Simulation summary

orthorhombic NiPtMoV in Pmmm, #47 by DFT (LDA) -> electronic density of states near the Fermi level (within about 0.2 eV) 0.885 states/eV per atom, avg. Fermi velocity v_F 3.336 10⁵ m/s
orthorhombic AlLa2Si2 in Immm, #71 by DFT (PBEsol) -> electronic density of states near the Fermi level (within about 0.2 eV) 0.766 states/eV per atom, Hill shear modulus 48.35 GPa, aggregate Young's modulus Y (VRH) 119.7 GPa, direction-averaged Drude plasma frequency 3.595 eV, direction-averaged ρλ 15.39 10⁻¹⁶ Ω m², Poisson's ratio (Hill) 0.237
tetragonal ZnAuPd in I4mm, #107 by optB88-vdW -> electronic density of states near the Fermi level (within about 0.2 eV) 0.309 states/eV per atom, avg. Fermi velocity v_F 8.626 10⁵ m/s, direction-averaged Drude plasma frequency 6.785 eV, in-plane Drude plasma frequency 6.450 eV, Drude ħω_p (c-axis component) 7.409 eV, direction-averaged ρλ 10.90 10⁻¹⁶ Ω m²
cubic Cd3Ca in Pm-3m, #221, lattice fixed to that of CaIn3 by DFT (r2SCAN) -> electronic density of states near the Fermi level (within about 0.2 eV) 0.522 states/eV per atom, avg. Fermi velocity v_F 8.606 10⁵ m/s, direction-averaged Drude plasma frequency 7.432 eV, direction-averaged ρλ 9.372 10⁻¹⁶ Ω m²